Computed values

formula & case & method & remark & result \\
\hline
otherwise H-terminated Si(110) & reaction SiH2Cl2(g) → SiHCl2* + H* (dissociative adsorption; SiHCl2 goes to the Ge atom and H to the Si atom) at two bonded surface atoms (bare Si and bare Ge), 1.25 nm² surface cell & RPBE//r²SCAN+rVV10 & not checked against measurements & adsorption energy before reaction, E(adsorbed) − E(separated) 0.27 eV; energy of reaction, from isolated reactants to product -1.19 eV \\
F-terminated wurtzite ZnO(10-10) with 11.9 F/nm² & ligand transfer F* + SiCl4 → Cl* + SiFCl3, which hands Cl to a top Zn atom (originally bonded to 4 F and 1 O; already with 1 Cl in place of as many F), 1.34 nm² surface cell & r²SCAN+rVV10 & not checked against measurements; the surface is metastable, as it has a lower form & E_ads of the reactant prior to reaction (more negative = stronger binding) -0.54 eV; overall reaction energy, separated reactants to separated products -0.98 eV; ΔE_rxn (separated reactants → adsorbed products, before desorption) -1.51 eV; energy of the desorbed gaseous product relative to its adsorbed state 0.53 eV \\
amorphous SiO2 surface with an OH density of 4.1 nm⁻² & reaction O-H* + Si(nPr)(OMe)3 → O-Si(OMe)3* + C3H8 (first ligand exchange), 1.45 nm² surface cell & r²SCAN+rVV10 & not checked against measurements; one patch of a glass that a learned potential made & adsorption energy before reaction, E(adsorbed) − E(separated) -1.41 eV; reaction energy ΔE, separated reactants → separated products -2.13 eV; energy change from the separated reactants to the separated products, at the energetically preferred site found -2.18 eV; ΔE_rxn from the separated reactants to the adsorbed products, prior to desorption -2.49 eV; energy needed to release the adsorbed product into the gas phase 0.37 eV \\
Si(001)-(2×1) with SB steps having rebonded edges and H passivation away from the reaction site & reaction GeH2(g) → GeH2* (addition to dangling bonds; the Ge atom bridges the two sites) at two neighbouring rebonded atoms at a step's foot (bare Si and bare Si), 4.73 nm² surface cell & HSE06-D3(BJ)//r²SCAN+rVV10 & not checked against measurements; its electronic state is in doubt; one of the step's bonds has already formed & adsorption energy before reaction, E(adsorbed) − E(separated) -2.24 eV \\
Si(001) 2×1 surface, H-terminated away from the reaction site, with one C atom in the nearest top-layer site of the same kind not bonded to the reaction site & reaction SiH2Cl2(g) → SiH2Cl* + Cl* (dissociative adsorption) at the two atoms of one dimer (bare Si and bare Si), 2.36 nm² surface cell & HSE06-D3(BJ)//r²SCAN+rVV10 with a ωB97M-V cluster correction & not checked against measurements & adsorption energy before reaction, E(adsorbed) − E(separated) -0.58 eV; energy of reaction, from isolated reactants to product -2.48 eV \\
non-crystalline Si3N4 with surface concentrations [NH2] = 4.3 nm⁻² and [NH] = 4.3 nm⁻² & etch step (*N)2(*NH)Si(NH2) + HF(g) → (*N)2SiF(NH2)···*NH2 (HF adding across the Si-N back bond (to *NH), with a neighbouring group of the surface as the proton's relay), at the Si that starts bonded to N at 1.71, N at 1.71, N at 1.81 and N at 1.85 Å, 1.16 nm² cell & HSE06-D3(BJ)//r²SCAN+rVV10 & not checked against measurements; one patch of a glass that a learned potential made; one site of one small amorphous model; the surface is metastable, as it has a lower form & E_ads = E(surface + reactant) − E(surface) − E(reactant) -0.85 eV \\
fluorinated α-Al2O3(1-102), with 8.2 terminal F and 8.2 bridging F per nm² & etch step *AlF3 + HF(g) → *AlF3-F + H (on 1 O) (HF splitting its H-F bond), 1.22 nm² surface cell & rev-vdW-DF2//r²SCAN+rVV10 & not checked against measurements; the surface is metastable, as it has a lower form & E_ads = E(surface + reactant) − E(surface) − E(reactant) -1.32 eV \\
2×1-reconstructed clean Ge(001) & reaction C2H2(g) → C2H2* (addition to dangling bonds; one C atom bonds to each site) at neighbouring atoms of two dimers in one row (bare Ge and bare Ge), 2.56 nm² surface cell & RPBE//r²SCAN+rVV10 & not checked against measurements & adsorption energy before reaction, E(adsorbed) − E(separated) 0.01 eV; energy of reaction, from isolated reactants to product 0.45 eV \\
GaAs(110), with one OH on each top Ga and one H on each top As & etch step *AsH + HF(g) → F (on 1 Ga) + *AsH-H (HF splitting its H-F bond), 1.35 nm² cell & ωB97M-V//r²SCAN+rVV10 & not checked against measurements; the surface is metastable, as it has a lower form & E_ads of the reactant prior to reaction (more negative = stronger binding) -0.80 eV; reaction energy referenced to the separated reactants 0.05 eV \\